Simulation summary

r²SCAN predicts that a neutral vacancy on the barium sublattice in RuZrBa2O6 (space group No. 225) (30-atom simulation cell) has a DOS near E_F (about ±0.4 eV) of 0.153 states/eV per atom, a spin polarisation of the electronic states near the Fermi level of -98.68 %, a net magnetic moment of the simulation cell (spin only) of 8 Bohr magnetons and a maximum local spin moment of 1.581 Bohr magnetons.

r²SCAN+D3(BJ)-ATM+SOC predicts that neutral antisite antimony on the indium sublattice in Ga3InN2Sb2 (space group No. 160) (32-atom simulation cell) has a DOS near E_F (about ±0.4 eV) of 0.195 states/eV per atom.

r²SCAN predicts that aluminum replacing cobalt (site 2 of 3) in RuCo3La2Ge4 (space group No. 21) (on 1 of 9 sublattice sites) has a DOS near E_F (about ±0.4 eV) of 0.555 states/eV per atom, a spin polarisation of the electronic states near the Fermi level of -1.74 % and a maximum local spin moment of 1.018 Bohr magnetons.

r²SCAN gives WCo2Ge2 (space group No. 69) a DOS near E_F (about ±0.4 eV) of 0.743 states/eV per atom, a polycrystalline shear modulus in the Voigt-Reuss-Hill approximation of 50.15 GPa, an aggregate Young's modulus Y (VRH) of 139.5 GPa, a Poisson's ratio (Voigt–Reuss–Hill average) of 0.391, a longitudinal wave velocity of the polycrystalline aggregate of 4.999 km/s and a transverse wave speed c_T in a polycrystalline solid of 2.116 km/s.

HISS gives gallium replacing nickel in NiSi (space group No. 59) (on 1 of 16 sublattice sites) a DOS near E_F (about ±0.4 eV) of 0.253 states/eV per atom.

GGA-PBEsol predicts that Ni substituting for Co (next to 8 Co and 4 Pt) in Co5Pt2Pd (space group I4/mmm) (1 in 20) has a DOS near E_F (about ±0.4 eV) of 1.163 states/eV per atom, a spin polarisation of the electronic states near the Fermi level of -60.10 %, a net magnetic moment of the simulation cell (spin only) of 39.37 Bohr magnetons and a maximum local spin moment of 1.840 Bohr magnetons.

GGA-PBEsol gives a neutral vacancy on the iridium sublattice in Ir3RuO8 (space group No. 148) (24-atom simulation cell) a DOS near E_F (about ±0.4 eV) of 0.550 states/eV per atom.

HSE12s predicts that a neutral vacancy on the lanthanum sublattice (14-fold site) in AgLa6Mg5 (space group No. 65) (36-atom simulation cell) has a DOS near E_F (about ±0.4 eV) of 0.913 states/eV per atom.

mBEEF predicts that Ti4CrCN4 (space group R-3m) has a DOS near E_F (about ±0.4 eV) of 0.353 states/eV per atom, a spin polarisation of the electronic states near the Fermi level of -15.21 % and a maximum local spin moment of 2.599 Bohr magnetons.

HSE gives neutral antisite cobalt on the boron sublattice (site 1 of 2) in Co4ScMgB4 (space group No. 123) (40-atom simulation cell) a DOS near E_F (about ±0.4 eV) of 0.284 states/eV per atom.

HSE06+D3(BJ) gives selenium replacing tellurium (site 3 of 3) in Pt3SnS5Te3 (space group No. 1) (on 1 of 6 sublattice sites) a DOS near E_F (about ±0.4 eV) of 0.077 states/eV per atom.

AM05 gives cadmium replacing molybdenum in rhombohedral MoB2 (on 1 of 8 sublattice sites) a DOS near E_F (about ±0.4 eV) of 0.257 states/eV per atom.

GGA-PBEsol predicts that aluminum replacing zinc in ZnCu2Sc3 (space group No. 123) (on 1 of 4 sublattice sites) has a DOS near E_F (about ±0.4 eV) of 0.833 states/eV per atom.

HISS gives Al4In3AuBa2 (space group No. 115) a DOS near E_F (about ±0.4 eV) of 0.262 states/eV per atom.

WC gives Hf2In5 (space group P4/mbm) a DOS near E_F (about ±0.4 eV) of 0.530 states/eV per atom.

GGA-PBEsol gives a neutral C vacancy in Nb4AuSiC2 (space group P-6m2) (32-atom cell) a DOS near E_F (about ±0.4 eV) of 0.541 states/eV per atom.